DFT results

[ωB97M-V//r²SCAN+rVV10] CdF₂(111), reaction Cd* + 2 F* + 2 Zn(C2H5)2(g) → Cd vacancy + Cd(C2H5)2(g) + 2 ZnF(C2H5)(g) at a top Cd atom (originally bonded to 7 F), 1.50 nm² surface cell (remark: r2SCAN+rVV10 missed its lab check on which materials etch): total reaction energy per atom removed = 3.83 eV
[RPBE on r²SCAN geometries] Pd2Si (P-62m), interstitial Fe (remark: not checked against measurements): E_sol(Fe) vs. bulk Fe = 0.78 eV
[RPBE] alpha-Ti (P63/mmc), Mn on Ti's site next to a vacancy of Ti, in the lowest form on its migration path: local moment of the impurity atom = 3.2 μB, change in total magnetic moment due to the defect = 2.9 μB
[RPBE] Ga1 Sb1 (No. 216), uniaxial strain ⊥ (111), zero transverse strain: tensile stress (true) at 1.2% extension = 0.99 GPa, tensile stress (true) at 3% extension = 2.39 GPa, tensile stress (true) at 6% extension = 4.35 GPa, tensile stress (true) at 9% extension = 5.83 GPa, tensile stress (true) at 12% extension = 6.79 GPa, tensile stress (true) at 15% extension = 7.02 GPa
[r²SCAN+rVV10] fluorinated bixbyite In₂O₃(111), with 10.1 F per nm², etch step *InF3 + *O + HF(g) + HF(g) → *InF3-F + *O-H + HF(g) (HF splitting its H-F bond over InF3 and O, with a second HF as the proton's relay), at a site with one In that starts bonded to O at 2.09, O at 2.17, O at 2.29, F at 2.11, F at 2.16 and F at 2.24 Å, 1.78 nm² cell (remark: the saddle covers only a later part of the step; the surface has many forms, and lower ones may exist; charges from the smooth valence density): atoms-in-molecules charge on the reacting oxygen atom in the transition structure = -1.25 e, atoms-in-molecules charge on the reacting indium atom in the transition structure = 2.10 e
[transition-state theory on rev-vdW-DF2//r²SCAN+rVV10] Si(111) surface with each topmost Si atom bonded to one H atom, etch step (*Si)2SiI2 → the surface without it + SiI2(g) (SiI2 leaving; once the site has reacted with 1 HI), 1.15 nm² surface cell (remark: r2SCAN+rVV10 missed its lab check on barriers; the products lie above the transition state; the saddle may be that of another motion): log10 rate constant for passage through the transition state (s⁻¹, T = 25 °C) = -20.0, log10 rate constant for passage through the transition state (s⁻¹, T = 250 °C) = -5.4, log10 rate constant for passage through the transition state (s⁻¹, T = 600 °C) = 2.4
[DFT-r2SCAN] amorphous In-Ga-O with In:Ga = 1:1, O atom (bonded to 1 In and 2 Ga; 2.78 Å from the defect) at interstitial H (charge -1; as a hydroxyl; nearest metals Ga at 2.3 Å, Ga at 2.6 Å, In at 2.6 Å, Ga at 2.6 Å and In at 2.7 Å) (remark: such values missed their lab check; a learned potential made the glass; metals trap two of the electrons, and in HSE06 such forms are almost never as stable as charge +1; includes a lasting rearrangement of the glass): electric quadrupole coupling constant C_Q of the O-17 nucleus = 6.09 MHz, quadrupolar asymmetry parameter η_Q = 0.36
[r²SCAN+rVV10] α-cristobalite SiO2(101) with 4.9 single silanols per nm², reaction In-O-H* + ZrCl4 → In-O-ZrCl3* + HCl (next cycle's ligand exchange; following O-H* + InMe3 → O-InMe2* + CH4 and then O-InMe2* + H2O → O-InMe(OH)* + CH4 and then O-InMe(OH)* + H2O → O-In(OH)2* + CH4; the grafted In is bonded to one O and one OH of the surface), 1.63 nm² cell (remark: the starting surface has a lower form): vacuum-referenced highest occupied level of the reacted slab once any volatile product has desorbed = -7.91 eV, lowest unoccupied orbital energy of the slab on the vacuum scale after the step, once any gaseous product has left = -3.57 eV, outward dipole of the supercell after the reaction and removal of any gaseous by-product, minus that of the pre-reaction surface = -0.80 e Å
[rev-vdW-DF2] a-InGaZnO₄ surface at a coverage of 6.9 OH/nm², band of the Ga-O stretch of OH bonded to Ga (the higher in wavenumber of 2 such; one mode per cell) at the reacting site after the step O-ZrCl3* + H2O → O-ZrCl2(OH)* + HCl (earlier: ZrCl4 binds at O-H and loses Cl as HCl), cell area 1.2 nm² (remark: such values missed their lab check in r2SCAN+rVV10; one small patch, and a learned potential made the glass; other bonds also changed, which the equation doesn't show; the product may have lower forms): harmonic normal-mode frequency = 645 cm-1
[optB88-vdW//rev-vdW-DF2] SiHCl₃* → SiHCl₂* + Cl* on a RuSi(110) slab (CsCl type, Ru/Si-terminated) with a preadsorbed Cl coverage of 7.2 nm⁻², surface cell area 0.97 nm² (remark: not checked against measurements; the layer rearranges into a higher form than its reference, and a lower one may exist; an adsorbed state may be short-lived): ΔE of reaction with adsorbates at infinite separation = 0.44 eV
[DFT-HSE06] nitrogen vacancy (V_N) in the vicinity of the Si₃N₄/GaN(1-100) interface, 3-coordinated site (all Si) in amorphous Si₃N₄, 2.5 Å away from interface 2 (remark: one site in one model; not converged with the cell's size; this method missed its lab check): E(+3/+1) − E_V, with E_V of GaN = 1.15 eV, E_C − E_t (+3/+1, GaN) = 2.06 eV, (+3/+1) charge transition level above the VBM of amorphous Si₃N₄ = 0.18 eV, thermodynamic transition level (+3/+1), energy below the conduction band minimum of amorphous Si₃N₄ = 4.26 eV
[rev-vdW-DF2] CH₃* + O* → CH₂* + OH* on Ir(100): breaking C-H bond distance at the TS = 1.32 Å, forming H-O bond distance at the TS = 1.36 Å, modulus of the imaginary harmonic frequency of the transition structure on a rigid slab = 1456 cm-1, net Bader charge on the adsorbate in the activated complex = -0.78 e, zero-point energy correction to the forward activation energy = -0.12 eV
[DFT-r2SCAN] amorphous multicomponent oxide with In, Ga and Zn cations in a mole ratio of 5:1:3, O atom (bonded to 1 In, 1 Ga and 2 Zn; 3.06 Å from the defect) at an O vacancy holding one H (charge -1; as H on metal; the missing O was bonded to 2 In and 2 Zn; nearest metals In at 1.6 Å, In at 2.0 Å, Zn at 2.1 Å, Zn at 3.2 Å and Zn at 3.5 Å) (remark: such values missed their lab check; a learned potential made the glass; metals trap two of the electrons, and in HSE06 such forms are almost never as stable as charge +1): electric quadrupole coupling constant C_Q of the O-17 nucleus = -3.43 MHz, quadrupolar asymmetry parameter η_Q = 0.31
[DD-RSH-CAM] Al8SbAs7 (F-43m), Re on Al's site, an ordered alloy, on the 16e site with 3 As + 1 Sb neighbours at a mean 2.49 Å: nearest-neighbour Re–As distance, charge state -1 = 2.51 Å, Re displacement from the ideal lattice site, charge state -1 = 0.40 Å
[DFT-PBEsol] rock-salt TaC (No. 225), cobalt substituting for tantalum (remark: not checked against measurements): change in defect formation energy at -1.5% volumetric strain under hydrostatic deformation = -85 meV, change in defect formation energy at +1.5% volumetric strain under hydrostatic deformation = 68 meV, formation energy relative to the unstrained crystal at -1% strain under [100] uniaxial stress = -58 meV, formation energy relative to the unstrained crystal at +1% strain under [100] uniaxial stress = 17 meV
[r²SCAN+rVV10//rev-vdW-DF2] reaction Sc(Me-amd)3* → Sc(Me-amd)2* + Me-amd* on Al/Sc-terminated Al3Sc(111) precovered with 2.5 CH3CH(CH2)CH3 per nm², 2.03 nm² cell, Me-amd: N,N'-dimethylacetamidinate (remark: the same calculation in rev-vdW-DF2 missed its lab check on clean surfaces' barriers): intrinsic activation energy of the surface step, from the adsorbed reactant = 1.24 eV, transition-state energy relative to the gas-phase reactant = -0.82 eV, transition-state destabilization relative to the clean surface, both energies referenced to the gas (positive = less stable) = 1.69 eV